Computed values

formula & space group & theory & remark & result & experiment \\
\hline
Eu2ZnGe2OS6 & P-42_1m & optB88-vdW & - & site-resolved spin magnetic moment of Eu 6.70 μ_B & - \\
EuCd2P2 & P-3m1 & r2SCAN0 & - & site-resolved spin magnetic moment of Eu 6.93 μ_B & - \\
Eu9MgB20O41S2 & P6_3/m & BLYP & - & site-resolved spin magnetic moment of Eu 6.36 μ_B & - \\
EuCdGeSe4 & Ama2 & AM05 & - & site-resolved spin magnetic moment of Eu 6.75 μ_B & - \\
LiEuPSe4 & Ama2 & rVV10 & - & site-resolved spin magnetic moment of Eu 6.72 μ_B & - \\
EuO & Fm-3m & BEEF-vdW & - & site-resolved spin magnetic moment of Eu 6.68 μ_B & ordered moment = 6.9 μB (rock salt, for Eu) \\
EuPd2Si2 & I4/mmm & B3LYP & - & site-resolved spin magnetic moment of Eu 6.88 μ_B & - \\
EuIrGe3 & I4mm & rev-vdW-DF2 & - & site-resolved spin magnetic moment of Eu 6.69 μ_B & - \\
Li2EuGeS4 & I-42m & PBE+D3 & - & site-resolved spin magnetic moment of Eu 6.78 μ_B & - \\
europium hexaboride & Pm-3m & vdW-DF-cx & - & site-resolved spin magnetic moment of Eu 6.66 μ_B & - \\
monazite europium(III) phosphate & - & DFT-LDA & - & site-resolved spin magnetic moment of Eu 6.00 μ_B & - \\
Eu3In2P4 & Pnnm & HSE06+D3 & - & site-resolved spin magnetic moment of Eu 6.88 μ_B & - \\
rock-salt europium(II) telluride & - & rev-vdW-DF2 & - & site-resolved spin magnetic moment of Eu 6.83 μ_B & ordered moment = 6.94 μB (NaCl type, for Eu, extrapolated to 0 K) \\
EuIr2Si2 & I4/mmm & B3LYP & - & site-resolved spin magnetic moment of Eu 6.86 μ_B & - \\
BaEu2ZnO5 & Pnma & revPBE+D3 & - & site-resolved spin magnetic moment of Eu 6.03 μ_B & - \\
EuCdGeS4 & Ama2 & rev-vdW-DF2 & - & site-resolved spin magnetic moment of Eu 6.74 μ_B & - \\
europium & Im-3m & vdW-DF-cx & - & site-resolved spin magnetic moment of Eu 7.03 μ_B & Eu (phase not stated): ordered moment = 5.9 μB (for Eu, 4.2 K, neutron diffraction) \\
europium manganite & Pnma & HSE06+D3 & - & site-resolved spin magnetic moment of Eu 5.87 μ_B; site-resolved spin magnetic moment of Mn 3.28 μ_B & - \\
scheelite-type europium(II) tungstate & - & HSE06 hybrid DFT & - & site-resolved spin magnetic moment of Eu 6.81 μ_B; site-resolved spin magnetic moment of W 0.01 μ_B & - \\
EuF2 & Fm-3m & r2SCAN meta-GGA & - & site-resolved spin magnetic moment of Eu 6.76 μ_B & - \\
trieuropium tetrasulfide & I-43d & r2SCAN+D4 & - & site-resolved spin magnetic moment of Eu 6.47 μ_B & - \\
Eu3Sb4S9 & Pnma & B3LYP & it relaxed far from the starting structure & site-resolved spin magnetic moment of Eu 6.92 μ_B & - \\
KEuSiS4 & P21 & HSE06+D3 & - & site-resolved spin magnetic moment of Eu 6.12 μ_B & - \\
EuMg2Sb2 & P-3m1 & PBE0 & - & site-resolved spin magnetic moment of Eu 6.97 μ_B & - \\